{"formula": "Ag", "sg": "Fm-3m", "case": "(111) surface, 4.8 Å film", "xc": "revPBE", "electron work function [eV]": 4.39, "experiment": "work function 4.56 eV (fcc, single crystal, (111) face)"}
{"formula": "PtTe2", "case": "substitutional phosphorus on the tellurium site in a sheet, with 7.14% phosphorus", "xc": "PW91", "electron work function [eV]": 4.60}
{"formula": "W", "case": "(110) slab, slab thickness = 4.5 Å", "xc": "PBEsol", "electron work function [eV]": 4.65, "experiment": "work function 5.26 eV ((110) face, microstructure of 110 faces, surface ionization of sodium)"}
{"formula": "W3Ge2Si4", "sg": "Fmm2", "case": "(010) surface, 13.9 Å film", "xc": "PBEsol", "electron work function [eV]": 4.48}
{"formula": "rutile O2V", "sg": "P42/mnm", "case": "(100) slab, slab thickness = 11.3 Å", "xc": "HSE06", "remark": "doubtful: this k-mesh is coarse for a metal", "electron work function [eV]": 6.12, "experiment": "O2V (P21/c): work function 4.81 eV"}
{"formula": "hexagonal close-packed Al", "case": "(10-10) slab, slab thickness = 4.9 Å", "xc": "MS2", "electron work function [eV]": 3.97, "experiment": "Al (Fm-3m): work function 4.2 eV (approximate)"}
{"formula": "TiAu", "case": "(110) film, about 7 Å thick, with Pt for the outermost Au", "xc": "LDA", "remark": "doubtful", "electron work function [eV]": 3.92}
{"formula": "1T-CrTe2", "case": "two-dimensional structure, number of layers: 3", "xc": "vdW-DF-C09", "electron work function [eV]": 5.15}